Compound  System  Theory  Remark  Result
clean (100)-oriented TiN surface  reaction Mo(CO)6 → Mo(CO)5* + CO* at a full inhibitor layer of aniline (bound by aniline → C6H6N* + ½ H2; 4.5 per nm²), less one molecule per cell,, 1.78 nm² periodic slab, gas held at 10 Pa  transition-state theory on optB88-vdW//r2SCAN+rVV10  not checked against measurements; its electronic state is in doubt; the product can fall back, so it assumes a further step that takes 1 s; with estimated vibrations  log10(net TOF / s⁻¹) at 150 °C, without competing reactions -17.5; log10(net TOF / s⁻¹) at 250 °C, without competing reactions -17.2; log10(net TOF / s⁻¹) at 350 °C, without competing reactions -17.0
clean W(110) surface  reaction C9H13O3Si* + H2O → SiPh(OMe)3 + OH* at a full inhibitor layer of trimethoxy(phenyl)silane (bound by SiPh(OMe)3 → SiC9H13O3* + ½ H2; 1.3 per nm²), 1.48 nm² of surface per supercell  RPBE//r2SCAN+rVV10  r2SCAN+rVV10 missed its lab check on layers' densities and losses; a higher saddle may lie on the way; crowded by its periodic images; includes a rearrangement of the surface; some of the layer's molecules broke further as it was packed  activation barrier relative to the adsorbed state 1.01 eV
a-SiO2 with a surface OH coverage of 4.1 per nm²  reaction O-H* + RuCpEt(CO)2 → O-Ru(C5H5)(CO)2* + C2H6 (RuCpEt(CO)2 = dicarbonyl(cyclopentadienyl)(ethyl)ruthenium) at a full inhibitor layer of bis(dimethylamino)dimethylsilane (bound by SiMe2(NMe2)2 + H* → SiC4H12N* + C2H7N; 2.1 per nm²), 1.45 nm² of surface per supercell  ωB97M-V//r2SCAN+rVV10  not checked against measurements; a structure isn't fully relaxed; from a constrained structure, not a true saddle; one patch of a glass that a learned potential made; the slab has a lower form  E_TS − E(separated reactants) 2.85 eV; activation barrier relative to the adsorbed state 3.68 eV; shift of the transition-state energy by the inhibitor, inhibited less uninhibited surface, each at its best site 2.79 eV
(2×2) oxygen-covered Ru(0001) surface (¼ ML in threefold hcp sites)  reaction HfCl4 → HfCl3* + Cl* at a full inhibitor layer of (dimethylamino)trimethylsilane (bound by SiMe3(NMe2) → SiC3H9* + C2H6N*; 1.1 per nm²), 1.76 nm² periodic slab, gas held at 10 Pa  transition-state theory on optB88-vdW//r2SCAN+rVV10  not checked against measurements; with estimated vibrations  k_B T² d ln k/dT for the reaction from the adsorbed state at 250 °C 0.33 eV; log10 of the rate constant from the adsorbed state in s⁻¹ at 250 °C 9.9; log10 of the back-reaction rate constant in s⁻¹ at 250 °C 12.6; log10(r_fwd / s⁻¹) per site at 250 °C, reverse reaction neglected 4.1
monoclinic HfO2(-111) hydroxylated to 2.3 OH/nm² at terminal sites and 2.3 OH/nm² at bridging sites  reaction O-H* + Ru(EtCp)2 → O-Ru(EtCp)* + EtCpH (Ru(EtCp)2 = bis(ethylcyclopentadienyl)ruthenium) at a full inhibitor layer of (dimethylamino)trimethylsilane (bound by SiMe3(NMe2) + H* → SiC3H9* + C2H7N; 3.1 per nm²), less one molecule per cell,, 1.31 nm² periodic slab, gas held at 10 Pa  transition-state theory on r2SCAN+rVV10  not checked against measurements; the reference layer relaxed to a lower form; with estimated vibrations  log10(net TOF / s⁻¹) at 150 °C, without competing reactions -21.2; log10(net TOF / s⁻¹) at 250 °C, without competing reactions -17.4; log10(net TOF / s⁻¹) at 350 °C, without competing reactions -14.8
clean Cu(111) surface  reaction Hf(NMe2)4 → Hf(NMe2)3* + NMe2* (Hf(NMe2)4 = tetrakis(dimethylamido)hafnium) at a full inhibitor layer of butyltrihydroxysilane (bound by Si(nBu)(OH)3 → SiC4H11O3* + ½ H2; 5.4 per nm²), 1.48 nm² periodic slab, gas held at 10 Pa  transition-state theory on optB88-vdW//r2SCAN+rVV10  not checked against measurements; a surface atom is drawn up, over an unknown barrier; from a constrained structure, not a true saddle; its electronic state is in doubt; the reference layer relaxed to a lower form; with estimated vibrations  log10 of the rate constant from the adsorbed state in s⁻¹ at 250 °C -24.3